H2 adsorbed on Ru(0001) precovered with 2.5 chd per nm², 1.59 nm² cell, chd: 1,3-cyclohexadiene / r²SCAN+rVV10//rev-vdW-DF2 (remark: the same calculation in rev-vdW-DF2 missed its lab check on clean surfaces; an adsorbed state may be short-lived) / ΔE_ads (negative for stable adsorption): -0.41 eV